Computed values

thermal ALD of rhodium on the (211) surface of Rh from (methylcyclopentadienyl)(1,3-cyclohexadiene)rhodium and then HCOOH (doses: 10 Pa for 2 s then 100 Pa for 10 s, with 5 s purges, chd: 1,3-cyclohexadiene) was studied in a mean-field microkinetic model on rev-vdW-DF2 (worse than guessing on published processes) (remark: this model missed its lab check; every site acts as a step edge in the model; the precursor already loosens a ligand as it lands; the model has no sink for the precursor's carbon, so any that stays limits growth; by-products leave only because the model's crowding weakens their binding; self-limited growth, with solid C favoured; not yet steady), where its net per-cycle Rh growth at 100 °C equals 1.1 atoms/nm².

the RhH(PF₃)₄/purge/Si₃H₈/purge sequence for thermal RhSi ALD on MnP-structured RhSi(011) with Si termination (cell axes b < a < c) (doses: 10 Pa for 2 s then 100 Pa for 10 s, with 5 s purges) was studied in a mean-field microkinetic model on r2SCAN+rVV10//rev-vdW-DF2 (worse than guessing on published processes) (remark: this model missed its lab check; growth from the precursor alone may be false; no growth of RhSi, with solid SiP favoured; that may be false, as this functional puts deposition too far uphill), where its net per-cycle Rh growth at 100 °C equals 0.00 atoms/nm² and its net per-cycle Si growth at 100 °C equals 0.00 atoms/nm².